Task: estimate the r2SCAN+rVV10 with HSE06 band edges result for H in an interstitial position in chalcopyrite MgGeSb2.
Answer: ZPL energy for electron capture by the 0 charge state 0.82 eV and lattice reorganization energy λ (e⁻ capture, initial q = 0) 0.94 eV

Task: estimate the r2SCAN with HSE06 band edges result for substitutional Zr on the Y site in orthorhombic TiY2O5 (site 4c at 0.14 0.25 0.56) (remark: further charges may be stable).
Answer: E_ZPL (hole capture, initial charge 0) 4.24 eV, reorganisation energy λ for hole capture by a centre of charge 0 0.94 eV, average phonon energy ⟨ħω⟩ for hole trapping at a defect of charge 0 78 meV, HR factor S, lower limit (h⁺ capture, charge state 0) 12.1, classical activation energy for non-radiative capture of a hole by the defect with charge 0 2.90 eV and emission maximum assuming radiative hole capture by a center of charge 0 3.30 eV

Task: estimate the r2SCAN with HSE06 band edges result for O vacancy in MoO3 in P63/m (site 6h at 0.01 0.28 0.25) (remark: further charges may be stable).
Answer: E_ZPL (hole capture, initial charge +1) 1.97 eV, reorganisation energy λ for hole capture by a centre of charge +1 0.90 eV, average phonon energy ⟨ħω⟩ for hole trapping at a defect of charge +1 89 meV, HR factor S, lower limit (h⁺ capture, charge state +1) 10.1, classical activation energy for non-radiative capture of a hole by the defect with charge +1 0.32 eV and emission maximum assuming radiative hole capture by a center of charge +1 1.07 eV

Q: What does r2SCAN with HSE06 band edges give for interstitial O in Ag2Mo2O7 in P-1?
A: The E_ZPL (hole capture, initial charge -1) is 1.76 eV and the reorganisation energy λ for hole capture by a centre of charge -1 is 1.18 eV.

Task: estimate the r2SCAN with HSE06 band edges result for substitutional Cr on the Zn site in zinc cyanamide (ZnCN2) in I-42d, #122.
Answer: ZPL energy for electron capture by the +1 charge state 2.83 eV, lattice reorganization energy λ (e⁻ capture, initial q = +1) 0.70 eV, mean phonon energy Eph for capture of an electron by the +1 charge state 105 meV, Huang–Rhys factor (lower bound) for electron capture in the +1 charge state 6.7, classical electron capture barrier for charge state +1 1.63 eV and emission peak energy for radiative electron capture in charge state +1 2.13 eV

Task: estimate the r2SCAN with HSE06 band edges result for substitutional Si on the vanadium site in V2Bi4O11 in P-1, #2 (remark: further charges may be stable).
Answer: ZPL energy for electron capture by the 0 charge state 2.55 eV, lattice reorganization energy λ (e⁻ capture, initial q = 0) 1.34 eV, mean phonon energy Eph for capture of an electron by the 0 charge state 53 meV, Huang–Rhys factor (lower bound) for electron capture in the 0 charge state 25.1, classical electron capture barrier for charge state 0 0.27 eV and emission peak energy for radiative electron capture in charge state 0 1.21 eV

Task: estimate the r2SCAN+rVV10 with HSE06 band edges result for a Se antisite on the Zn site in ordered Hg0.5Zn0.5Se in I-42d, #122 (remark: further charges may be stable).
Answer: ZPL energy for electron capture by the +1 charge state 0.58 eV, lattice reorganization energy λ (e⁻ capture, initial q = +1) 0.43 eV, mean phonon energy Eph for capture of an electron by the +1 charge state 18 meV, Huang–Rhys factor (lower bound) for electron capture in the +1 charge state 24.0 and classical electron capture barrier for charge state +1 0.01 eV

Q: What does r2SCAN with HSE06 band edges give for a native P interstitial in ordered GaAs0.25P0.75 in P-43m, #215?
A: The E_ZPL (hole capture, initial charge -1) is 1.03 eV, the reorganisation energy λ for hole capture by a centre of charge -1 is 0.28 eV, the average phonon energy ⟨ħω⟩ for hole trapping at a defect of charge -1 is 24 meV, the HR factor S, lower limit (h⁺ capture, charge state -1) is 11.4, the classical activation energy for non-radiative capture of a hole by the defect with charge -1 is 0.50 eV and the emission maximum assuming radiative hole capture by a center of charge -1 is 0.75 eV.